Calculated properties

| Formula | Symmetry | Theory | Formation energy [eV atom⁻¹] |
|---|---|---|---|
| Ta3CuO8 | P-1, triclinic | r2SCAN | -2.74 |
| Ag5YBa2S6 | C2/m, monoclinic | r2SCAN | -1.25 |